According to DFT (r2SCAN), polar o-Hf<sub>0.5</sub>Zr<sub>0.5</sub>O<sub>2</sub> with 18.8% of the cations replaced by Sc and 4.69% of the O sites left vacant as compensation (unstressed, one Hf<sub>13</sub>Zr<sub>13</sub>Sc<sub>6</sub>O<sub>61</sub> special quasi-random structure, single-domain, long axis labelled 1, positive 3 along the polarization relative to the fluorite parent phase) (remark: not checked against measurements; the polar phase is strongly distorted; a more distorted form of the stress-free polar phase is lower) has an elastic constant C<sub>44</sub> of 62 GPa, an elastic constant C<sub>55</sub> of 49 GPa and an elastic constant C<sub>66</sub> of 79 GPa.
At the DFT-PBEsol level, polar o-HfO<sub>2</sub> with 3.12% of the cations replaced by Ba and 1.56% of the O sites left vacant as compensation (ε<sub>biax</sub> = -2%, (001) film, one Hf<sub>31</sub>BaO<sub>63</sub> SQS, monodomain, axes: 1 long, 3 along P (P = 0 in fluorite)) (remark: not checked against measurements) shows an elastic constant C<sub>44</sub> of 92 GPa, an elastic constant C<sub>55</sub> of 95 GPa and an elastic constant C<sub>66</sub> of 135 GPa.